NiSb2O4 [P42/mbc] | mBJ (remark: not the ground state) | largest spin moment on one atom 1.777 μB
Ge3SSeTe [P3m1], sheet, 2 layers | LDA | cleavage energy 1.32 J/m2
Cd3Zn2S3Se2 [R3m], (11-20) surface, 4.1 Å film | PBEsol | mean distance to the nearest neighbour 2.356 Å | distance between the film's outermost nuclei 2.463 Å | shortest distance between two atoms 2.257 Å
C40 TaGe2, (0001) facet, 11.2 Å thick film | BLYP | work function 3.98 eV
hexagonal Ti5Ga4 [P63/mcm], neutral Ti vacancy (VTi) (11-fold site), 36-atom supercell | r²SCAN+SOC | density of states within about 0.4 eV of the Fermi level 0.919 states/eV per atom
rhombohedral WTi4C5 [R-3m], C-site S (SC) (site 2 of 3), doped with 5% sulfur | PBEsol | lattice constant a 3.061 Å | lattice constant c 37.60 Å | mean distance from the doped site to its 6 nearest neighbours 2.296 Å | change in volume per atom 2.099 %
monoclinic In6As2SbP3 [Cm] | PBE | mean distance from Sb to its 6 nearest neighbours 2.961 Å | mean distance from P to its 6 nearest neighbours 2.817 Å
W, (110) slab, ~11 Å thick, outermost W replaced by Mo | PBEsol | work function 4.57 eV